formula  case  method  remark  incident He ion energy E_i at which T_max reaches the recoil threshold [eV]  incident Ne ion energy E_i at which T_max reaches the recoil threshold [eV]  incident Ar ion energy E_i at which T_max reaches the recoil threshold [eV]  incident Kr ion energy E_i at which T_max reaches the recoil threshold [eV]  incident Xe ion energy E_i at which T_max reaches the recoil threshold [eV]  threshold electron energy for knock-on ejection [keV]
Si(111) with H beyond one per top Si atom, the excess being 10.4 per nm²  recoil ejection of H from the surface, hydrogen at the very top of the slab, attached through 1 H–Si bond, recoiling perpendicularly outward, 0 K, 1.15 nm² cell  r2SCAN molecular dynamics  this method missed its lab check on differences between elements' cohesive energies; from the kinematics of one elastic head-on hit from behind, so not a sputtering threshold  5.77  20.5  38.6  79.0  123  1.70
rearranged form of bare monoclinic HfO2(001), then modified (added HCl: 0.9 per nm²)  recoil ejection of Cl from the surface, T = 0 K, cell area A = 1.06 nm², outward recoil ⊥ surface, Cl bound to 2 substrate Hf atoms, height −0.86 Å relative to the topmost atom  r2SCAN molecular dynamics  not checked against measurements; the fragment may still share charge with the slab where its flight was stopped; from the kinematics of one elastic head-on hit from behind, so not a sputtering threshold  18.8  7.43  6.89  8.22  10.3  101
(100) surface of molybdenum, initially bare, with 5.1 sulfur atoms added per square nanometer  recoil ejection of Mo from the surface, surface-normal outward recoil, Mo with 9 Mo-Mo / 2 Mo-S bonds to the surface, 1.06 Å below the topmost atom, lateral cell 0.79 nm², 0 K  r2SCAN molecular dynamics  this method missed its lab check on differences between elements' cohesive energies; from the kinematics of one elastic head-on hit from behind, so not a sputtering threshold  48.0  12.9  8.89  7.42  7.57  258